Calculated properties

| compound | symmetry | theory | remark | volume [Å³/atom] |
|---|---|---|---|---|
| α-O | C2/m | rVV10 | doubtful | 17.3 |
| Bi3Sb2S | P-3m1 | BEEF-vdW | - | 31.2 |